We ran LAK on r2SCAN geometries on an O atom (of a hydroxyl; neighbours In at 2.12 Å (which has 6 O), In at 2.13 Å (6 O); H at 0.963 Å; 0.96 Å from the defect) at interstitial H (charge +1; as a hydroxyl; nearest metals In at 2.6 Å, In at 2.7 Å, Ga at 3.0 Å, Ga at 3.0 Å and Zn at 3.4 Å) in amorphous InGaZnO<sub>4</sub> (a-InGaZnO<sub>4</sub>) (remark: such values missed their lab check; a learned potential made the glass; the sign means little, as η is near 1) and found that its ¹⁷O quadrupolar coupling constant C_Q is -7.76 MHz and its quadrupolar asymmetry is 0.76.
When an O atom (bonded to 2 In, 1 Ga and 1 Zn; 3.10 Å from the defect) at an O vacancy (charge +2; the missing O was bonded to 2 In and 2 Zn; nearest metals Zn at 2.3 Å, In at 2.6 Å, Zn at 2.8 Å, In at 2.8 Å and Ga at 3.1 Å) in amorphous In-Ga-Zn oxide (In:Ga:Zn = 5:1:3) is calculated with DFT-r2SCAN (remark: such values missed their lab check; a learned potential made the glass; includes a lasting rearrangement of the glass), the ¹⁷O quadrupolar coupling constant C_Q is -3.26 MHz and the quadrupolar asymmetry is 0.74.
We ran DFT-r2SCAN on an O atom (bonded to 1 In and 2 Ga; 2.63 Å from the defect) at interstitial H (charge -1; as H on metal; nearest metals Ga at 1.6 Å, In at 2.5 Å, In at 2.7 Å, Ga at 3.2 Å and Ga at 3.3 Å) in amorphous phase of In-Ga-Zn-O with 3:2:1 cation stoichiometry (remark: such values missed their lab check; a learned potential made the glass; usually not the lowest form at this charge; includes a lasting rearrangement of the glass) and found that its ¹⁷O quadrupolar coupling constant C_Q is 4.77 MHz and its quadrupolar asymmetry is 0.46.
We ran DFT-r2SCAN on an O atom (neighbours In at 2.08 Å (which has 4 O), In at 2.17 Å (5 O), In at 2.33 Å (6 O), In at 2.35 Å (5 O); 2.71 Å from the defect) at an O vacancy holding one H (charge +1; as H on metal; the missing O was bonded to 3 In and 1 Ga; nearest metals In at 2.0 Å, In at 2.2 Å, In at 2.3 Å, Ga at 2.8 Å and Zn at 3.2 Å) in amorphous phase of In-Ga-Zn-O with 3:1:2 cation stoichiometry (remark: such values missed their lab check; a learned potential made the glass) and found that its ¹⁷O quadrupolar coupling constant C_Q is 4.99 MHz and its quadrupolar asymmetry is 0.29.
We ran LAK on r2SCAN geometries on an O atom (bonded to 1 Ga and 2 Zn; 3.70 Å from the defect) at an O vacancy (charge +2; the missing O was bonded to 4 Zn; nearest metals Zn at 2.1 Å, Zn at 2.4 Å, Zn at 2.5 Å, Zn at 2.9 Å and Ga at 3.0 Å) in amorphous Ga-Zn oxide (Ga:Zn = 1:2) (remark: such values missed their lab check; a learned potential made the glass; includes a lasting rearrangement of the glass) and found that its ¹⁷O quadrupolar coupling constant C_Q is 5.93 MHz.
We ran DFT-r2SCAN on an O atom (bonded to 3 Ga; 3.27 Å from the defect) at interstitial H (charge +1; as a hydroxyl; nearest metals Ga at 2.4 Å, Ga at 2.4 Å, Ga at 2.7 Å, Ga at 2.7 Å and Ga at 2.7 Å) in amorphous Ga<sub>2</sub>O<sub>3</sub> (a-Ga<sub>2</sub>O<sub>3</sub>) (remark: such values missed their lab check; a learned potential made the glass) and found that its ¹⁷O quadrupolar coupling constant C_Q is 6.06 MHz and its quadrupolar asymmetry is 0.74.
We ran DFT-r2SCAN on an O atom (bonded to 1 In and 2 Ga at 1.84 to 2.17 Å) in amorphous In-Ga-Zn oxide (In:Ga:Zn = 2:2:1) (defect-free, quenched sample 7) (remark: such values missed their lab check; a learned potential made the glass) and found that its ¹⁷O quadrupolar coupling constant C_Q is 5.34 MHz and its quadrupolar asymmetry is 0.03.
We ran LAK on r2SCAN geometries on an O atom (bonded to 1 In, 1 Ga and 2 Zn at 1.86 to 2.32 Å) in amorphous phase of In-Ga-Zn-O with 1:3:2 cation stoichiometry (sample 7, generated by quenching, no defect introduced) (remark: such values missed their lab check; a learned potential made the glass) and found that its ¹⁷O quadrupolar coupling constant C_Q is -2.05 MHz.
When an O atom (bonded to 1 In, 1 Ga and 1 Zn at 1.80 to 2.14 Å) in amorphous phase of In-Ga-Zn-O with 1:1:2 cation stoichiometry (sample 4, generated by quenching, no defect introduced) is calculated with r2SCAN with semicore states (remark: such values missed their lab check; a learned potential made the glass), the ¹⁷O quadrupolar coupling constant C_Q is 5.69 MHz.
We ran LAK on r2SCAN geometries on an O atom (bonded to 4 Zn; 2.92 Å from the defect) at interstitial H (charge -1; as H on metal; nearest metals Zn at 1.6 Å, Zn at 1.7 Å, Ga at 2.3 Å, Zn at 2.9 Å and Zn at 3.0 Å) in amorphous phase of In-Ga-Zn-O with 1:3:6 cation stoichiometry (remark: such values missed their lab check; a learned potential made the glass; usually not the lowest form at this charge) and found that its ¹⁷O quadrupolar coupling constant C_Q is -1.34 MHz.
When an O atom (bonded to 2 In and 1 Zn; 3.14 Å from the defect) at an O vacancy (charge 0; the missing O was bonded to 2 Ga and 1 Zn; nearest metals Ga at 1.4 Å, Ga at 1.5 Å, Zn at 2.1 Å, Ga at 2.8 Å and Ga at 3.7 Å) in amorphous phase of In-Ga-Zn-O with 2:1:1 cation stoichiometry is calculated with DFT-r2SCAN (remark: such values missed their lab check; a learned potential made the glass), the ¹⁷O quadrupolar coupling constant C_Q is 4.58 MHz and the quadrupolar asymmetry is 0.69.
When an O atom (bonded to 2 In and 2 Zn at 1.90 to 2.51 Å) in amorphous In-Ga-Zn oxide (In:Ga:Zn = 1:1:4) (defect-free, quenched sample 2) is calculated with DFT-r2SCAN (remark: such values missed their lab check; a learned potential made the glass; the sign means little, as η is near 1), the ¹⁷O quadrupolar coupling constant C_Q is -2.60 MHz and the quadrupolar asymmetry is 0.91.
When an O atom (bonded to 1 In and 2 Ga at 1.86 to 2.10 Å) in a-In-Ga-O (cation ratio In:Ga = 1:1) (sample 3, generated by quenching, no defect introduced) is calculated with LAK on r2SCAN geometries (remark: such values missed their lab check; a learned potential made the glass), the ¹⁷O quadrupolar coupling constant C_Q is 4.35 MHz.
We ran DFT-r2SCAN on an O atom (bonded to 2 In and 1 Zn; 3.16 Å from the defect) at interstitial H (charge +1; as a hydroxyl; nearest metals In at 2.4 Å, In at 2.5 Å, In at 2.6 Å, Ga at 3.1 Å and In at 3.1 Å) in amorphous phase of In-Ga-Zn-O with 3:1:1 cation stoichiometry (remark: such values missed their lab check; a learned potential made the glass) and found that its ¹⁷O quadrupolar coupling constant C_Q is 4.23 MHz and its quadrupolar asymmetry is 0.54.
When an O atom (bonded to 3 In and 1 Zn at 2.07 to 2.18 Å) in a-In-Zn-O (cation ratio In:Zn = 1:3) (sample 4, generated by quenching, no defect introduced) is calculated with DFT-r2SCAN (remark: such values missed their lab check; a learned potential made the glass), the ¹⁷O quadrupolar coupling constant C_Q is 3.19 MHz and the quadrupolar asymmetry is 0.30.
When an O atom (bonded to 2 Ga and 1 Zn; to 1 In, 2 Ga and 1 Zn without the defect; 2.89 Å from the defect) at interstitial H (charge +1; as a hydroxyl; nearest metals Zn at 2.3 Å, In at 2.4 Å, Ga at 2.5 Å, Zn at 2.7 Å and In at 3.0 Å) in amorphous phase of In-Ga-Zn-O with 4:2:3 cation stoichiometry is calculated with DFT-r2SCAN (remark: such values missed their lab check; a learned potential made the glass; includes a lasting rearrangement of the glass), the ¹⁷O quadrupolar coupling constant C_Q is 3.15 MHz and the quadrupolar asymmetry is 0.51.